First-principles data

Q: What does HSE06 give for Ir_B in c-BN?
A: The minimum Ir–N interatomic distance in charge state +2 is 1.82 Å, the off-center distance of the Ir dopant, charge state +2 is 0.03 Å, the minimum Ir–N interatomic distance in charge state +1 is 1.85 Å, the off-center distance of the Ir dopant, charge state +1 is 0.09 Å, the minimum Ir–N interatomic distance in charge state 0 is 1.88 Å and the off-center distance of the Ir dopant, charge state 0 is 0.00 Å.